Simulation summary

α-cristobalite SiO₂(101) surface with a coverage of 4.9 Cl/nm², etch step (*O)SiCl3 + HF(g) → *OH + SiCl3F(g) (HF breaking the last Si-O back bond; once the site has reacted with 2 HCl), cell area 1.63 nm² by transition-state theory on HSE06-D3(BJ)//r2SCAN+rVV10 with a CCSD(T) cluster correction (remark: r2SCAN+rVV10 missed its lab check on barriers) → log₁₀[r(1 Torr, 25 °C)/s⁻¹] for reaction from the gas phase (r per free site) -10.5, log₁₀[r(1 Torr, 250 °C)/s⁻¹] for reaction from the gas phase (r per free site) -5.1, log₁₀[r(1 Torr, 600 °C)/s⁻¹] for reaction from the gas phase (r per free site) -2.1, log₁₀ of the surface reaction rate constant k (s⁻¹) from the adsorbed state at 25 °C -2.9
Cl-terminated Ge(111), reaction BH3(g) + Cl* → BH2* + HCl(g) (exchange with a surface group; the two bonds swap partners) at a surface Ge atom, 1.25 nm² supercell by transition-state theory on rev-vdW-DF2//r2SCAN+rVV10 (remark: not checked against measurements) → log10 of the gas-surface reaction rate in s⁻¹ per free site at a reactant gas pressure of 1 Torr and 300 °C -11.0, log10 of the gas-surface reaction rate in s⁻¹ per free site at a reactant gas pressure of 1 Torr and 400 °C -9.1, log10 of the gas-surface reaction rate in s⁻¹ per free site at a reactant gas pressure of 1 Torr and 500 °C -7.6
otherwise bare GaN(112̄0), reaction NH3(g) + C2H5* → NH2* + C2H6(g) (exchange with a surface group; the molecule's H atom bonds to the surface group's C atom, and the rest of the molecule stays on the surface) at a surface Ga atom, neighbouring N atom carrying H, lateral cell area 1.14 nm² by transition-state theory on ωB97M-V//r2SCAN+rVV10 (remark: not checked against measurements; the barrier may be largely the molecule's release from another site; the products lie above the transition state) → log10 of the gas-surface reaction rate in s⁻¹ per free site at a reactant gas pressure of 1 Torr and 700 °C 0.9, log10 of the gas-surface reaction rate in s⁻¹ per free site at a reactant gas pressure of 1 Torr and 900 °C 1.2, log10 of the gas-surface reaction rate in s⁻¹ per free site at a reactant gas pressure of 1 Torr and 1100 °C 1.5, log10 k (s⁻¹) for barrier crossing from the adsorbed state, 700 °C 2.7
otherwise H-terminated Si(001)-(2×1), reaction GeH3SiH3(g) → GeH2SiH3* + H* (dissociative adsorption) at neighbouring atoms of two dimers in one row (bare Si and bare Si), 2.36 nm² supercell by transition-state theory on RPBE//r2SCAN+rVV10 (remark: r2SCAN+rVV10 missed its lab check on barriers) → log10 of the gas-surface reaction rate in s⁻¹ per free site at a reactant gas pressure of 1 Torr and 400 °C 0.8, log10 of the gas-surface reaction rate in s⁻¹ per free site at a reactant gas pressure of 1 Torr and 600 °C 1.0, log10 of the gas-surface reaction rate in s⁻¹ per free site at a reactant gas pressure of 1 Torr and 800 °C 1.1, log10 of the gas-surface reaction rate in s⁻¹ per free site at a reactant gas pressure of 1 Torr and 1000 °C 1.3
NH₂/NH-terminated β-Si₃N₄(0001) (6.0 and 6.0 nm⁻², respectively), reaction N-ZrCl(NH2)2* + NH3 → N-Zr(NH2)3* + HCl (co-reactant's ligand exchange; following N-H* + ZrCl4 → N-ZrCl3* + HCl and then N-ZrCl3* + NH3 → N-ZrCl2(NH2)* + HCl and then N-ZrCl2(NH2)* + NH3 → N-ZrCl(NH2)2* + HCl; the grafted Zr is bonded to one N and three NH2 of the surface), cell area 1.50 nm² by transition-state theory on HSE06-D3(BJ)//r2SCAN+rVV10 (remark: r2SCAN+rVV10 missed its lab check on barriers; the products lie above the transition state) → log10 of the pseudo-first-order rate constant (s⁻¹) for reaction of a free site with the gas at 1 Torr and 100 °C -3.2, log10 of the pseudo-first-order rate constant (s⁻¹) for reaction of a free site with the gas at 1 Torr and 200 °C -2.0, log10 of the pseudo-first-order rate constant (s⁻¹) for reaction of a free site with the gas at 1 Torr and 300 °C -1.2, log10 of the pseudo-first-order rate constant (s⁻¹) for reaction of a free site with the gas at 1 Torr and 400 °C -0.6, log10 k for the surface reaction of the adsorbed reactant (k in s⁻¹, 100 °C) 0.4, log10 k for the surface reaction of the adsorbed reactant (k in s⁻¹, 200 °C) 2.8